Simulation summary

Crystal	Space group	System	Theory	Remark	Result
tetragonal MnPd$_{3}$Al$_{4}$	P4/mmm	-	PBEsol+DMFT	-	largest paramagnetic-state d-shell local moment at long times 1.642 Bohr magnetons; largest unscreened (instantaneous) d-shell local moment 2.418 Bohr magnetons
triclinic PdSi$_{7}$O$_{16}$	P1	middle pair	PBEsol+DMFT	-	largest paramagnetic-state d-shell local moment at long times 1.003 Bohr magnetons; largest unscreened (instantaneous) d-shell local moment 1.435 Bohr magnetons
monoclinic CoVO$_{4}$	C2/m	-	PBEsol+DMFT	-	largest paramagnetic-state d-shell local moment at long times 0.059 Bohr magnetons; largest unscreened (instantaneous) d-shell local moment 1.440 Bohr magnetons
trigonal W$_{2}$MoSiC$_{4}$	P3m1	Ge$_\text{C}$ (next to 3 Mo and 1 W), site fraction 1/16	PBEsol+DMFT	-	largest paramagnetic-state d-shell local moment at long times 0.166 Bohr magnetons; largest unscreened (instantaneous) d-shell local moment 1.747 Bohr magnetons
RhPt2Al3	P4/mmm	(110) surface, 4.1 Å film	PBEsol+DMFT	-	largest paramagnetic-state d-shell local moment at long times 0.097 Bohr magnetons; largest unscreened (instantaneous) d-shell local moment 1.111 Bohr magnetons; quasiparticle mass renormalisation 1.050
trigonal CoPt	P-3m1	(10-10) surface, slab thickness = 6.9 Å	PBEsol+DMFT	doubtful: the cells may differ in a second way, such as a distortion that only some of them made, so their differences needn't come from the stated change	largest paramagnetic-state d-shell local moment at long times 1.602 Bohr magnetons; largest unscreened (instantaneous) d-shell local moment 1.909 Bohr magnetons; quasiparticle mass renormalisation 3.159
tetragonal FeGa$_{5}$	I4/mcm	-	PBEsol+DMFT	-	largest paramagnetic-state d-shell local moment at long times 0.716 Bohr magnetons; largest unscreened (instantaneous) d-shell local moment 1.824 Bohr magnetons
monoclinic Nb$_{5}$CrCN$_{5}$	Pm	Hf$_\text{Nb}$ (site 2 of 5), site fraction 1/10	PBEsol+DMFT	not the ground state	largest paramagnetic-state d-shell local moment at long times 3.105 Bohr magnetons; largest unscreened (instantaneous) d-shell local moment 3.358 Bohr magnetons
cubic ZrSc$_{3}$Co$_{8}$Al$_{4}$	Pm-3m	-	PBEsol+DMFT	-	largest paramagnetic-state d-shell local moment at long times 0.240 Bohr magnetons; largest unscreened (instantaneous) d-shell local moment 1.398 Bohr magnetons; quasiparticle mass renormalisation 1.545
FeRu3Zn12	Amm2	-	PBEsol+DMFT	-	largest paramagnetic-state d-shell local moment at long times 1.745 Bohr magnetons; largest unscreened (instantaneous) d-shell local moment 2.106 Bohr magnetons
ScTiSi	-	slab cut parallel to the (001) plane, approximately 7 Å thick, indexed in the ordered unit cell, with Zr on the outermost Sc sites	PBEsol+DMFT	-	largest paramagnetic-state d-shell local moment at long times 0.153 Bohr magnetons; largest unscreened (instantaneous) d-shell local moment 1.625 Bohr magnetons; quasiparticle mass renormalisation 1.067
Li2ScMnS4	P2/m	neutral S vacancy (next to 3 Li, 2 Mn and 1 Sc), 32-atom cell	PBEsol+DMFT	-	largest paramagnetic-state d-shell local moment at long times 4.450 Bohr magnetons; largest unscreened (instantaneous) d-shell local moment 4.497 Bohr magnetons
orthorhombic Mg$_{5}$MnPt$_{6}$	Immm	-	PBEsol+DMFT	-	largest paramagnetic-state d-shell local moment at long times 3.962 Bohr magnetons; largest unscreened (instantaneous) d-shell local moment 4.054 Bohr magnetons
tetragonal Pt$_{4}$Ni	I4/m	(110) surface, slab thickness = 8.6 Å	PBEsol+DMFT	-	largest paramagnetic-state d-shell local moment at long times 0.501 Bohr magnetons; largest unscreened (instantaneous) d-shell local moment 1.068 Bohr magnetons; quasiparticle mass renormalisation 1.370
geikielite (MgTiO$_{3}$)	-	Mn$_\text{Ti}$, site fraction 1/14	PBEsol+DMFT	-	largest paramagnetic-state d-shell local moment at long times 2.965 Bohr magnetons; largest unscreened (instantaneous) d-shell local moment 3.166 Bohr magnetons
rhombohedral ZnBi$_{2}$MnO$_{6}$	R3	-	PBEsol+DMFT	-	largest paramagnetic-state d-shell local moment at long times 2.935 Bohr magnetons; largest unscreened (instantaneous) d-shell local moment 3.131 Bohr magnetons